Calculated properties

According to one-shot HSE06 on r2SCAN+rVV10 orbitals and geometries, an unsupported 6-cation-layer HfO2 (111) slab cleaved from the monoclinic P21/c phase (bare) (remark: not checked against measurements; the k-mesh can miss a band edge) has an EA (bulk band edge, mean of both faces) of 2.37 eV.
At the one-shot HSE06 on r2SCAN+rVV10 orbitals and geometries level, a free-standing (112)-oriented anatase TiO2 film (I41/amd, 3 cation layers thick) (bare) (remark: not checked against measurements; one-shot gaps come out too wide in this compound; the k-mesh can miss a band edge) shows an electron affinity referenced to the mean vacuum level of the two surfaces of 4.33 eV and a calculated electronic band gap (counting any surface states) of 4.63 eV.
At the one-shot HSE06 on r2SCAN+rVV10 orbitals and geometries level, an unsupported 6-cation-layer ZrO2 (010) slab cleaved from the antipolar Pbca phase (indexed on a 10.1 × 5.3 × 5.1 Å cell, with 2 × (O replaced by NH) on each face per 51 Å² cell) (remark: not checked against measurements; sensitive to the arrangement of H; the k-mesh can miss a band edge) shows an EA (bulk band edge, mean of both faces) of 2.63 eV.
At the r2SCAN+rVV10 level, an isolated slab of 5 cation layers cleaved from bulk rutile SnO2 (P42/mnm) along the (101) plane (bare) (remark: not checked against measurements; the k-mesh can miss a band edge) shows an EA (bulk band edge, mean of both faces) of 6.03 eV.
According to HSE06 on r2SCAN+rVV10 geometries, a freestanding (11-20)-oriented film of wurtzite AlN (P63mc, 3 cation layers thick) (bare) (remark: not checked against measurements; the k-mesh can miss a band edge) has an EA (bulk band edge, mean of both faces) of 0.78 eV.
At the r2SCAN+rVV10 level, a vacuum-separated Hf0.5Zr0.5O2 (001) slab containing 3 cation planes and constructed from the non-centrosymmetric orthorhombic structure (space group Pca2_1) (polar axis c, Hf and Zr in alternate planes, with 1 × (OH⁻ added on the positive face and H⁺ added on the negative face) per 26 Å² cell) (remark: not checked against measurements; sensitive to the arrangement of H; the k-mesh can miss a band edge) shows an E_ea relative to the bulk conduction-band edge (positively polarised face) of 2.38 eV and a bulk-referenced electron affinity (negative polarization face) of 2.66 eV.